Simulation summary

[DFT-r2SCAN] MgZn3TeSe3 (Cm) (remark: doubtful: it includes the strain energy of another functional's geometry): heat of formation = -0.88 eV per atom
[DFT-PBEsol] CsClF₆ (R3̄, No. 148): heat of formation = -1.32 eV per atom
[PET-MAD-S 1.6 (machine-learned potential)] Hf₂WS₂Se₄ (P3m1, No. 156) (remark: doubtful: it includes the strain energy of another functional's geometry): heat of formation = -1.07 eV per atom
[vdW-DF-cx] Y2MoCo2 (Immm) (remark: doubtful: it includes the strain energy of another functional's geometry): heat of formation = -0.14 eV per atom
[DFT-HSE06] Pb₂ScO₃F (P4/nmm, No. 129): heat of formation = -2.24 eV per atom
[r2SCAN+SOC] Y₃Ga₂Al₂N₇ (R3m, No. 160) (remark: doubtful: it includes the strain energy of another functional's geometry): heat of formation = -1.08 eV per atom
[DFT-HSE06] ScCu₂Zn (P4/mmm, No. 123): heat of formation = -0.19 eV per atom
[DFT-PBEsol] TiCrIr₆ (P4/mmm, No. 123): heat of formation = -0.46 eV per atom
[optB88-vdW] ScAuAg (P4/mmm, No. 123): heat of formation = -0.61 eV per atom
[DFT-HSE06] AgIn₅ (I4/mcm, No. 140): heat of formation = 0.00 eV per atom
[r2SCAN+rVV10] Cr₂SnC (R3m, No. 160): heat of formation = 0.07 eV per atom
[PBEsol+SOC] ScZr₂Ag₃Al₃ (Amm2, No. 38): heat of formation = -0.33 eV per atom
[mBEEF] Ag3SnTe4 (Pmn21) (remark: doubtful: it includes the strain energy of another functional's geometry): heat of formation = -0.18 eV per atom
[RPA@PBEsol] YRu₃Ni₂ (P6/mmm, No. 191) (remark: doubtful: it includes the strain energy of another functional's geometry): heat of formation = -0.06 eV per atom
[DFT-PBEsol] InAlAsSb (P21/m): heat of formation = -0.06 eV per atom
[DFT-HSE06] Lu₂BiO₂ (I4/mmm, No. 139): heat of formation = -2.76 eV per atom
[vdW-DF-cx] BAl₃P₂As₂ (Cmm2, No. 35): heat of formation = -0.33 eV per atom
[DFT-HSE06] AgAlSnSe₄ (I4̄, No. 82): heat of formation = -0.61 eV per atom
[WC] CoPt3 (P4/mmm): heat of formation = -0.06 eV per atom
[DFT-PBEsol] Cu6Si (P4/mmm): heat of formation = 0.04 eV per atom
[PET-OMat-S (machine-learned potential)] Co₄AgAl₅ (P4/mmm, No. 123): heat of formation = -0.50 eV per atom
[MS2] Ca₂InAgTe₄ (P2/m, No. 10) (remark: doubtful: it includes the strain energy of another functional's geometry): heat of formation = -0.83 eV per atom
[DFT-PBEsol] TaMoNi₁₂Ga₂ (I4/mmm, No. 139): heat of formation = -0.31 eV per atom
[HSE06+D3(BJ)] AuS (P2₁/c, No. 14) (remark: doubtful: it includes the strain energy of another functional's geometry): heat of formation = -0.04 eV per atom